First-principles data

amorphous HfO2 with 6.7 OH per nm², inhibitor layer of hexafluoroacetylacetone (enol) (bound by Hhfac + OH* → C5HO2F6* + H2O), 1.19 nm² cell / r2SCAN+rVV10 (remark: this method missed its lab check on layers' densities and losses; one patch of a glass that a learned potential made) / saturation coverage θ_sat (filled until no sites remain or further molecules gain over 0.8 eV less than the first): 2.5 molecules per nm²
bare Ru(10-10), inhibitor layer of butanethiol (bound by BuSH → C4H9S* + ½ H2), 0.92 nm² cell / r2SCAN+rVV10 (remark: this method missed its lab check on layers' densities and losses; its electronic state is in doubt) / saturation coverage θ_sat (filled until no sites remain or further molecules gain over 2.0 eV less than the first): 6.5 molecules per nm²